DFT results

r2SCAN on HSE06 geometries predicts that substitutional phosphorus on the oxygen site in α-quartz silica (space group P3_221) (charge +1, spin 1, about C1 symmetry, nucleus: O with 2 Si at 1.61 to 1.62 Å, 3.25 Å from the atom with the most spin) (remark: the ground state is unsure; in a test radical the isotropic part was over 25% off the all-electron value) has an isotropic ¹⁷O hyperfine coupling a of -6.33 MHz and an axial ¹⁷O hyperfine coupling b (A∥ = a + 2b) of -1.62 MHz. PBEsol on HSE06 geometries predicts that substitutional iron on the indium site in bixbyite indium oxide (space group Ia-3) (charge +1, spin 2, on the In site with 6 O at a mean 2.19 Å, about C2 symmetry, nucleus: O with 3 In at 2.14 to 2.22 Å and 1 Fe at 2.15 Å, 2.15 Å from the atom with the most spin, mean of 2 alike) has an isotropic ¹⁷O hyperfine coupling a of -15.1 MHz, an axial ¹⁷O hyperfine coupling b (A∥ = a + 2b) of -4.87 MHz, a quadrupole coupling eQVzz/h of ¹⁷O of 2.03 MHz and a net spin on the atom (in its Voronoi cell) of 0.153 electrons. r2SCAN on HSE06 geometries predicts that a defect pair of substitutional titanium on the gallium site and a missing gallium atom in beta-gallium oxide (space group C2/m) (charge 0, spin 1, on the Ga site with 4 O at a mean 1.84 Å and the Ga site with 4 O at a mean 1.84 Å, about C2h symmetry, nucleus: O with 4 Ga at 1.88 to 2.10 Å, 2.74 Å from the atom with the most spin, mean of 4 alike) (remark: in a test radical the isotropic part was over 25% off the all-electron value) has an isotropic ¹⁷O hyperfine coupling a of -2.61 MHz and an axial ¹⁷O hyperfine coupling b (A∥ = a + 2b) of -2.94 MHz. DD-PBE0 on HSE06 geometries predicts that substitutional sulfur on the oxygen site in m-hafnium oxide (charge +3, spin 1/2, on the O site with 3 Hf at a mean 2.08 Å, about C1 symmetry, nucleus: O with 3 Hf at 2.06 to 2.15 Å, 2.53 Å from the atom with the most spin) (remark: this charge is never the stable one) has an isotropic ¹⁷O hyperfine coupling a of -26.1 MHz, an axial ¹⁷O hyperfine coupling b (A∥ = a + 2b) of -14.4 MHz, a quadrupole coupling eQVzz/h of ¹⁷O of 1.29 MHz and a net spin on the atom (in its Voronoi cell) of 0.089 electrons. DD-PBE0 on HSE06 geometries predicts that a defect pair of substitutional germanium on the aluminum site and a missing oxygen atom in corundum (alumina) (charge 0, spin 1/2, about C1 symmetry, nucleus: O with 3 Al at 1.82 to 1.93 Å and 1 Ge at 2.05 Å, 2.05 Å from the atom with the most spin) has an isotropic ¹⁷O hyperfine coupling a of -95.1 MHz, an axial ¹⁷O hyperfine coupling b (A∥ = a + 2b) of -12.4 MHz, a quadrupole coupling eQVzz/h of ¹⁷O of 2.03 MHz and a net spin on the atom (in its Voronoi cell) of 0.076 electrons. HSE gives a defect pair of substitutional lithium on the zinc site and substitutional silicon on the gallium site in IGZO (space group P2/m) (Ga and Zn ordered in rows, charge +1, spin 1/2, about C1 symmetry, nucleus: O with 2 Ga at 1.86 to 2.08 Å and 2 Zn at 2.04 to 2.05 Å, 2.68 Å from the atom with the most spin) an isotropic ¹⁷O hyperfine coupling a of -3.10 MHz, an axial ¹⁷O hyperfine coupling b (A∥ = a + 2b) of -7.61 MHz, a quadrupole coupling eQVzz/h of ¹⁷O of -2.72 MHz, a field-gradient asymmetry η of 0.40, a net spin on the atom (in its Voronoi cell) of 0.039 electrons and a net s spin on the atom (in its PAW sphere) of 0.001 electrons. r2SCAN on HSE06 geometries gives a defect pair of substitutional carbon on the oxygen site and a missing oxygen atom in baddeleyite (zirconia) (charge -1, spin 1/2, on the O site with 4 Zr at a mean 2.21 Å and the O site with 3 Zr at a mean 2.09 Å, about C1 symmetry, nucleus: O with 3 Zr at 2.04 to 2.16 Å, 3.79 Å from the atom with the most spin) (remark: in a test radical the isotropic part was over 25% off the all-electron value) an isotropic ¹⁷O hyperfine coupling a of -6.72 MHz and an axial ¹⁷O hyperfine coupling b (A∥ = a + 2b) of -1.87 MHz. DD-PBE0 on HSE06 geometries predicts that a defect pair of substitutional boron on the silicon site and substitutional oxygen on the nitrogen site in beta-silicon nitride (charge -1, spin 1/2, on the N site with 3 Si at a mean 1.74 Å, about C1 symmetry, nucleus: O with 2 Si at 1.63 to 1.64 Å, part of the defect, 2.71 Å from the atom with the most spin) (remark: this charge is never the stable one) has an isotropic ¹⁷O hyperfine coupling a of -7.48 MHz, an axial ¹⁷O hyperfine coupling b (A∥ = a + 2b) of -0.53 MHz, a quadrupole coupling eQVzz/h of ¹⁷O of -5.33 MHz and a net spin on the atom (in its Voronoi cell) of 0.007 electrons.